Computed values

crystal  symmetry  system  functional  remark  result
Hf$_{2}$ZrNbO$_{8}$  Pmm2  +1.5% (001) biaxial strain  DFT (PBE)  doubtful  density of states within about 0.4 eV of the Fermi level 0.254 states/eV per atom
CuInBr$_{4}$  P3m1  -  DFT-LDA  -  density of states within about 0.2 eV of the Fermi level 0.919 states/eV per atom; spin polarisation near the Fermi level -6.41 %; largest spin moment on one atom 0.077 μB
HfSSe  P3m1  -3.6% (0001) biaxial strain  optB88-vdW  doubtful: the gap is so narrow that the bands may be crossed or inverted  theoretical band gap 0.14 eV
Nb$_{4}$CN$_{3}$  P3m1  -  PW91  -  density of states within about 0.4 eV of the Fermi level 0.422 states/eV per atom
PbSi$_{4}$C$_{3}$Ge$_{2}$  P3m1  -  rev-vdW-DF2  -  volume 15.3 Å³ per atom
GeNi$_{3}$Si$_{4}$  R3  -  DFT-LDA  doubtful: it includes the strain energy of another functional's geometry  formation energy -0.07 eV per atom
SnNCl  P3m1  -3% strain applied along the [1$\bar{1}$00] axis  PET-OMAD-S+D3(BJ) (machine-learned potential)  -  energy relative to the unstrained cell 6.002 meV/atom; uniaxial stress, positive in tension -3.809 GPa
ordered Ta$_{0.75}$Nb$_{0.25}$S$_{2}$  -  sheet, strained +2% along both in-plane axes  DFT (PBEsol)  -  mean distance to the nearest neighbour 2.471 Å; height between the outermost atoms 3.094 Å; shortest distance from S to its first shell of neighbours 2.465 Å; longest distance from S to its first shell of neighbours 2.497 Å
ordered Ge$_{0.5}$Si$_{0.5}$O$_{2}$  Cmmm  -1% strain applied along the [001] axis  GW (G0W0@PBE)  -  theoretical smallest direct gap 5.495 eV
ZrMn$_{4}$Al$_{8}$  I4/mmm  -  DFT (PBE)  -  largest spin moment on one atom 1.330 μB
ordered W$_{0.75}$Mo$_{0.25}$S$_{0.5}$Se$_{1.5}$  P3m1  -  GFN1-xTB (tight binding)  -  mean electron effective mass 0.97 electron masses
ordered Hg$_{0.5}$Zn$_{0.5}$Se$_{0.5}$Te$_{0.5}$  P3m1  -  DFT (PBEsol)  -  bulk modulus 48 GPa